Simulation summary

With r2SCAN, we obtain for intermetallic Ti₃Os₂Bi₂ (I4/mmm, no. 139) a calculated band gap of 0.00 eV.

With r2SCAN, we obtain for interstitial H in Ru4SbAs3 (Pm) a change in total magnetization of the cell upon insertion of one H atom of 0.99 μB.

Calculations on CsAg₂AsSe₃S (Ama2, no. 40) with r2SCAN yield a density of 4.42 g/cm3, an energy relative to competing phases of 71 meV/atom and a cohesive energy (E_coh) of 2.87 eV/atom.

Calculations on cesium nickel platinum germanide (Cs₂NiPt₃Ge₄) (P1, no. 1) with r2SCAN yield a cell volume per atom of 23.3 Å³/atom.

With r2SCAN, we obtain for the (001) facet of potassium scandium sulfide (K₄Sc₁₄S₂₁) (C2/m, no. 12) a surface energy of 0.36 J/m^2.

Calculations on sodium yttrium aluminum carbide (NaY₂Al₇C₇) (P6₃/mmc, no. 194) with r2SCAN yield a total magnetic moment per atom of 0.00 μB per atom.

Calculations on LiAgP₂S₆ (C2/m, no. 12) with an optimally tuned hybrid (PBE-based) yield a tuned short-range Fock exchange fraction α of 35.0 % and a Wannier spread Ω of the orbital used for tuning of 1.97 Å².

Calculations on MnFeMoSb₂(PO₄)₆ (R3, no. 146) with r²SCAN+U yield a bulk modulus B0 of 69 GPa.

Calculations on lanthanum tin nitride (La₂Sn₃N₆) (C2/m, no. 12) with r2SCAN yield a total magnetic moment per atom of 0.00 μB per atom.

With G₀W₀@r²SCAN, we obtain for Bi2SF4 (Cmc21) a quasi-particle gap from single-shot GW of 3.20 eV.

Calculations on Hg₅Cd₁₂GeSe₆S₁₂ (Cm, no. 8) with DD-r²SCANH with spin-orbit coupling yield a calculated band gap of 1.83 eV.

Calculations on K₇Tl₃Hg₉MoS₂₀ (C2, no. 5) with r²SCAN+rVV10 yield a cell volume per atom of 27.1 Å³/atom.

With PBEsol, we obtain for Pd5Au4Al (Cmmm) a bulk modulus B0 of 187 GPa.

With r²SCAN+rVV10, we obtain for KLiSn2 (P-1) a total magnetic moment per atom of 0.00 μB per atom.

With r2SCAN, we obtain for the (100) facet of magnesium platinum titanium oxide (Mg₂PtTi₂O₈) (C2/m, no. 12) an ionization energy of 5.34 eV.

With r²SCAN+rVV10, we obtain for the (100) facet of Nb₂IF₄ (Im-3m, no. 229) a WF of 4.61 eV.

With r2SCAN, we obtain for Al₃₅Si₂P₃₅ (P3m1, no. 156) a bulk modulus B0 of 90 GPa.

Calculations on barium oxide (BaO) (P6₃/mmc, no. 194) with a learned potential, on slabs that it relaxed and DFT didn't yield an area-weighted surface energy of the Wulff shape (MLIP-relaxed slabs, no DFT relaxation) of 0.52 J/m^2, a fractional contribution of the dominant facet family to the Wulff surface area, using MLFF-relaxed rather than DFT-relaxed slabs of 40 %, a Wulff shape flatness (MLIP-relaxed slabs, no DFT relaxation) of 1.16, an elongation of the equilibrium crystal shape from slabs relaxed with a machine-learned potential rather than DFT of 1 and a Wulff shape sphericity (MLIP-relaxed slabs, no DFT relaxation) of 0.86.

Calculations on the (1-20) surface of FeW4(N2)2(N3)22Br (P1) with r²SCAN+rVV10 (remark: perhaps lowered by a distortion) yield a surface energy of 0.37 J/m^2.

With r2SCAN, we obtain for the (01-15) facet of Ta₅CN₄ (R-3m, no. 166) a surface energy of 2.92 J/m^2.

Calculations on intermetallic LiPtZn₂ (Fm-3m, no. 225) with r²SCAN+rVV10 yield an elastic shear modulus of 34 GPa and an elastic modulus (E) of 94 GPa.

Calculations on anti-CdCl2-type Cs2O (R-3m) with HSE06+D3 yield a calculated band gap of 2.45 eV. Experimentally, it has a band gap of 2.0 eV.

Calculations on intermetallic Ta₂W₄Mo₃ (I4mm, no. 107) with r2SCAN yield a density of 15.81 g/cm3, an energy relative to competing phases of 2 meV/atom, a cohesive energy (E_coh) of 7.30 eV/atom and a total density of states (TDOS) at EF of 0.43 per eV per atom.

Calculations on the (112) surface of Co6AlGe (P4/mmm) with r2SCAN yield a WF of 4.89 eV.

With PBEsol, we obtain for the (0001) surface of Pt3Ga2Te2 (R-3m) a WF of 4.49 eV.

With RPBE, we obtain for the (001) facet of intermetallic HfZrOsAu₂ (I4mm, no. 107) (slab: large) a ΔE_H (RPBE) of 0.04 eV.

Calculations on the (010) facet of magnesium titanium vanadium oxide (Mg₁₅TiV₄O₂₀) (P2₁/m, no. 11) (on: cation) with r²SCAN+U yield a CO adsorption energy at a metal or metalloid cation site of -1.38 eV, a H₂O adsorption energy at a metal or metalloid cation site of -1.02 eV and a cation-site adsorption energy of CO relative to that of H₂O of -0.36 eV.

Calculations on the (11-1) facet of FeSbO₄ (P2/c, no. 13) with r2SCAN yield a surface energy of 0.94 J/m^2.

Calculations on manganese titanium oxide (MnTiO₄) (P2/c, no. 13) with r²SCAN+U yield a total magnetic moment per atom of 0.00 μB per atom.

Calculations on calcium indium selenide (CaIn₂Se₄) (R-3m, no. 166) (temperature: 300, doping: 20) with r2SCAN yield an n-type Nv*K* at 300 K and a carrier density of 10²⁰ cm⁻³ of 0.7, a thermoelectric power factor (PF) anisotropy ratio, best/worst axis, with electron doping optimized for the best axis (T = 300 K) of 1.4, a Nv*K* for holes (p = 10²⁰ cm⁻³, T = 300 K) of 0.6 and a best-to-worst-axis S²σ ratio at 300 K, at the hole concentration that maximizes the best-axis S²σ of 245.8.

Calculations on interstitial helium in strontium hafnium nitride (Sr₂Hf₆N₉) (P-31m, no. 162) with r2SCAN yield a change in total magnetization of the cell upon insertion of one He atom of 0.00 μB.

With r²SCAN+rVV10, we obtain for RbZnAlF6 (Pnma) a total magnetic moment per atom of 0.00 μB per atom.